Calculated properties

Hf0.25Zr0.75O2:La (Pca2₁, 6.25% cation-site substitution, 1.56% of O sites vacant for charge balance), stress-free, one quasi-random Zr23Hf7La2O63 cell, single domain, axis 1 the long one and 3 along the polarization as counted from fluorite by r2SCAN+rVV10 → e33 (clamped-ion) 0.60 C m⁻², e33 − e33^(0), with e33^(0) the clamped-ion term -2.22 C m⁻², clamped-ion component C33 of the elastic tensor 413 GPa
Li-substituted wurtzite ZnO, 4.17% on cation sites, with 2.08% of O sites vacant to compensate, stress-free, one quasi-random Zn46Li2O47 cell, single domain by r2SCAN+rVV10 → e33 (clamped-ion) -0.62 C m⁻², e33 − e33^(0), with e33^(0) the clamped-ion term 1.90 C m⁻², clamped-ion component C33 of the elastic tensor 297 GPa